First-principles data

Crystal  Functional  Result
germanium contacted by amorphous Ti₀.₅₀Ge₀.₅₀ (sample 1) with P in place of Ge at site 1 of plane 3 (4 neighboring Ge atoms)  HSE06 with spin–orbit coupling  segregation energy from the bulk -0.49 eV; shift of the electron barrier -0.470 eV
Σ9(114) tungsten grain boundary containing an interstitial chlorine impurity at position 1  r2SCAN (CP2K, on a learned potential's structure, mesh ang: 28, transmission mesh ang: 130)  specific resistance 1.728 fΩ m²
the insertion of AlH into H3Si-NH2  ωB97M-V (PySCF, def2-TZVPD)  binding energy of the complex 41.56 kJ/mol
O adsorbed on monolayer Al on Ag/Au(111)  r2SCAN (VASP)  O adsorption energy at 1/4 ML -4.34 eV; upright O vibration at 1/4 ML 416 cm⁻¹
As hop across Si-O-Si unit no. 12 (129°), along Si(IV)-O-Si(IV), in SiO₂ glass (model A)  HSE06 (CP2K, on relaxed structures)  formation energy relative to the atom in crystalline Si 2.50 eV
oxygen adsorbed on Rh(111) after dosing 10 L O₂ at 450 K  r2SCAN (VASP)  adsorption energy of the last O atoms -2.11 eV; mean O adsorption energy -2.10 eV
Ir Σ11(113) with H_i at GB site 1  HSE06 (our DFT code, on a learned potential's structure, mesh ang: 24)  segregation energy per defect -0.4 eV; boundary energy 0.17 J/m²
O₂ on Mo(110) with 3/4 ML O*  the mean of r2SCAN and BEEF-vdW  O2 dissociation barrier 0.00 eV; O2 dissociative adsorption energy -6.74 eV; work function before O2 arrives 6.04 eV
B atom diffusing along Si⁰–Si²⁺–O at the interface of SiO₂ with (001)-oriented Si (model A, entry no. 20, Si–Si length 2.36 Å, Si–O–Si angle 139°)  HSE06 hybrid DFT  formation energy relative to the atom in crystalline Si 2.23 eV
Ru (101̄3) GB with O segregated to interstice 1, C to the expanded substitutional site and S to the compressed substitutional site  LDA (CP2K, on a learned potential's structure)  specific resistance 1.256 fΩ m²
silicon contacted by amorphous Ni₀.₅₀Si₀.₅₀ (sample 4) with B in place of Si at site 1 of plane 4 (4 neighboring Si atoms)  HSE06 with spin–orbit coupling  segregation energy from the bulk -0.22 eV; shift of the electron barrier 0.634 eV
silicon contacted by amorphous Zr₀.₅₀Si₀.₅₀ (sample 1) with Al in place of Si at site 3 of plane 2 (4 neighboring Si atoms)  r2SCAN meta-GGA  volume added by the dopant -0.619 Å³; energy left once the dopant is taken out 0.0014 eV; volume change left once the dopant is taken out, in size 0.23 Å³
P for Si in plane 3 (site 1, with 2 Ge and 2 Si as neighbours) at a contact of amorphous Ti0.50(Si,Ge)0.50 on Si0.5Ge0.5, sample 12  HSE06 with spin–orbit coupling  segregation energy from the bulk -0.84 eV; shift of the electron barrier -0.893 eV
B_Si in the film at the a-Ti₀.₃₃Si₀.₆₇/Si interface (sample 3, site 3, neighbors: 2 Ti, 4 Si)  r2SCAN meta-GGA  volume added by the dopant -1.15 Å³; energy left once the dopant is taken out 0.0019 eV; volume change left once the dopant is taken out, in size 0.24 Å³
oxygen on a monolayer of Os on Ag(111) at -2% strain  the mean of r2SCAN and BEEF-vdW  O adsorption energy at 1/4 ML -3.68 eV; energy of swapping the top two layers under oxygen 1.2 eV/atom
O/Cu(1 ML)/Rh/Os(0001) (ε = +1.7%)  the mean of r2SCAN and BEEF-vdW  O adsorption energy at 1/4 ML -1.88 eV; O adsorption energy from 1/4 to 1/2 ML -0.95 eV; O adsorption energy from 1/2 to 1 ML 0.36 eV; energy of swapping the top two layers under oxygen 0.35 eV/atom